DFT results

We ran DFT-PBEsol on Ta3Al5 (Fmm2) and found that its energy of formation is -0.1 eV/atom.
We ran AM05 on Ta2NbV3Mn6 (Cmmm) (remark: doubtful: it includes the strain energy of another functional's geometry) and found that its energy of formation is -0.2 eV/atom.
We ran DFT-r2SCAN on NbPt2Cu (P4/mmm) and found that its energy of formation is -0.3 eV/atom.
When Sn2CGe (P3m1) is calculated with DFT-r2SCAN, the energy of formation is 0.6 eV/atom.